DFT results

crystal  space group  theory  average electron effective mass [m_0]
Mo2FeCsO8  #147  r²SCAN+U  4.20
InHg2CuS4  #31  HSE06+SOC  0.10
La2LiCsS4  #63  r²SCAN+rVV10  0.77
Rb4Dy3NpS8  R-3m  r²SCAN+rVV10  0.54
Li7N2I  R3m  DFT-r2SCAN  0.35
Bi3AgO4Cl2  #38  DFT-r2SCAN  0.51
ThCe2Ca3P6  #12  r²SCAN+rVV10  27.00
RbLiB2Cl8  R-3  DFT-r2SCAN  1.80
CsRhCdH6  P312  DFT-r2SCAN  1.20
EuSi6ON8  Imm2  DFT-r2SCAN  0.47
Ca8As5Br  I-4  r²SCAN+rVV10  1.30
NbCsOBr4  #5  r²SCAN+rVV10  3.60
Mn2HgRb3Cl9  #164  r²SCAN+U+rVV10  0.39
Ba2ZnGe2OS6  P-421m  DFT-r2SCAN  0.31
PuUBa2O6  #87  r²SCAN+U  1.90
Ca7SCl12  R-3  r²SCAN+rVV10  0.98